{"formula": "YIn2N3", "sg": "#164", "case": "fixed YSc2N3 cell", "xc": "DFT (PBE)", "incompressibility [GPa]": 223}
{"formula": "Ge3C", "sg": "R3m", "xc": "GFN1-xTB (tight binding)", "incompressibility [GPa]": 93}
{"formula": "fluorite-type PtSn2", "sg": "Fm-3m", "xc": "PET-OMat-S (machine-learned potential)", "incompressibility [GPa]": 92}
{"formula": "Zn6S2Se3Te", "sg": "P3m1", "xc": "DFT (PBEsol)", "incompressibility [GPa]": 66}
{"formula": "Ba3PbS4", "sg": "Pm-3m", "xc": "DFT (PBEsol)", "incompressibility [GPa]": 49}
{"formula": "Ti2GaB", "sg": "#194", "xc": "PET-OMAD-S (machine-learned potential)", "incompressibility [GPa]": 111}
{"formula": "Ba2Ni2OS2F2", "sg": "#139", "xc": "PET-OMat-S (machine-learned potential)", "incompressibility [GPa]": 70}
{"formula": "Cs2PbGeCl6", "sg": "#123", "xc": "PET-OMat-S (machine-learned potential)", "incompressibility [GPa]": 23}
{"formula": "Mg2GeSiO6", "sg": "#146", "xc": "rigid-ion Morse (force field)", "incompressibility [GPa]": 194}
{"formula": "TaNbGe2", "sg": "#166", "xc": "MACE-MPA-0 (machine-learned potential)", "incompressibility [GPa]": 145}
{"formula": "CdZn7Te8", "sg": "#160", "xc": "bond-order (force field)", "incompressibility [GPa]": 53}
{"formula": "RuW7", "sg": "#229", "xc": "SevenNet-l3i5 (machine-learned potential)", "incompressibility [GPa]": 322}
{"formula": "metallic silver", "xc": "DFT (PBE)", "incompressibility [GPa]": 90, "observed": "bulk modulus = 103.6 GPa (fcc, 298 K)"}
{"formula": "AlScO3", "sg": "#221", "xc": "DFT (PBE)", "incompressibility [GPa]": 203, "observed": "AlScO3 (orthorhombic perovskite, Pnma): bulk modulus = 218 GPa (298 K)"}
{"formula": "AuGaPAs", "sg": "R3m", "xc": "PET-MAD-S 1.6 (machine-learned potential)", "incompressibility [GPa]": 76}
{"formula": "HfGe2Si3N8", "sg": "C2", "xc": "DFT (PBEsol)", "incompressibility [GPa]": 186}
{"formula": "GaAlNP", "sg": "#156", "xc": "DFT (PBEsol)", "incompressibility [GPa]": 110}
{"formula": "ScGaO3", "sg": "#155", "xc": "DFT (PBE)", "incompressibility [GPa]": 183}
{"formula": "Sc2Ag5Al", "sg": "#166", "xc": "PET-OMat-S (machine-learned potential)", "incompressibility [GPa]": 89}
{"formula": "AuCu3-type LaPd3", "xc": "PET-MAD-S 1.6 (machine-learned potential)", "incompressibility [GPa]": 105}
{"formula": "PdAu3", "sg": "#221", "case": "fixed NiAu3 cell", "xc": "EAM (force field)", "incompressibility [GPa]": 211}
{"formula": "gold", "xc": "DFT (r2SCAN)", "incompressibility [GPa]": 154, "observed": "bulk modulus = 165 GPa (typical value)"}
{"formula": "Ni2Au3Al3", "sg": "#99", "xc": "MACE-MPA-0 (machine-learned potential)", "incompressibility [GPa]": 129}
{"formula": "gallium mononitride", "xc": "GFN1-xTB (tight binding)", "incompressibility [GPa]": 98, "observed": "bulk modulus = 187 GPa (wurtzite, bulk material, high-pressure X-ray diffraction)"}